Calculated properties

## Ir9Nb2Ti (P4/mmm), 193Ir Mössbauer resonance
r2SCAN results
average Mössbauer isomer shift (IS) referenced to iridium metal: 0.63 mm/s

## IrNi2La8 (C2/m)
r2SCAN results
La–Ir nearest-neighbor distance: 2.78 Å
La–Ni nearest-neighbor distance: 2.86 Å

## Mn4Na3Te6 (C2/m)
r2SCAN+rVV10 results
B_0: 22 GPa

## Ga2NiSc8 (C2/m)
r2SCAN results
formation energy per atom: -0.33 eV atom⁻¹

## Lu2SrS4 (Pnma)
HSE06 results
computed bandgap: 2.71 eV

## Rh2Y2Sb (Immm)
r2SCAN results
mean Bader effective charge Q_B of Y: 1.67 e
mean Bader effective charge Q_B of Rh: -1.33 e
mean Bader effective charge Q_B of Sb: -0.68 e

## FeMnRb2Cl6 (Immm)
r2SCAN+U+rVV10 results
magnitude of the Mn quadrupole coupling constant: 5.39 MHz
highest-frequency Mn NQR line: 1.62 MHz
main component V_zz of the EFG tensor at Fe: 20.2 ×10²¹ V/m²
Fe-site field-gradient asymmetry parameter: 0.07

## ZnPdScY (P4mm)
r2SCAN results
Sc–Pd nearest-neighbor distance: 2.83 Å
Sc–Zn nearest-neighbor distance: 2.87 Å
Y–Pd nearest-neighbor distance: 3.07 Å